Hf₃WC₄ (space group #166), +1.2% biaxial strain parallel to (112̄0) / PBE / cell parameter along the c axis 32.03 Å / mass density 13.12 g/cm3 / nearest-neighbor distance averaged over all atoms 2.277 Å / shortest C–neighbor distance in the first coordination shell 2.227 Å / d_max from C to its first coordination shell 2.340 Å / lattice strain perpendicular to the (112̄0) planes -0.620 %
AgBiCl₄, isolated sheet, constrained to the NaBiCl₄ lattice / PET-OMat-S (machine-learned potential) (remark: without LO-TO splitting) / ω_max(Γ) 234 1/cm
ZrTe₂, isolated sheet / optB88-vdW / mean density of states in a window of roughly ±0.2 eV centred on EF 0.270 states/eV per atom
BaSe (space group #225), constrained to the BaTe lattice / PBE / bulk elastic modulus 15 GPa; vs experimental value: unstrained BaSe (NaCl type, Fm-3m): bulk modulus 36 GPa (mean cation polyhedral modulus, equals crystal's by symmetry)
SrMnSi₂ (space group #139), pressure: 8 GPa / SCAN / spin polarisation of the electronic states near the Fermi level -28.39 % / largest on-site spin moment 2.501 μB
Ge₄ScBi₃Te₁₀ (space group #6), +1.5% biaxial strain parallel to (001) / PBEsol / computed direct band gap 0.443 eV
Si₅C₃ (space group #6) / GFN1-xTB (tight binding) / computed E_gap 0.00 eV
Cd₄HgS₅ (space group #44), +3% biaxial strain parallel to (001) / PBEsol (remark: without LO-TO splitting) / ω_max(Γ) 285 1/cm